Compound	Space group	Theory	Remark	Energy relative to the diamond structure [meV/atom]
β-Sn	-	SevenNet-0 (machine-learned potential)	-	13.61
C	R-3m	DFT-PBE	doubtful: it includes the strain energy of another functional's geometry	-121.8
Si	Ia-3	DFT-PBE	doubtful: it includes the strain energy of another functional's geometry	158.3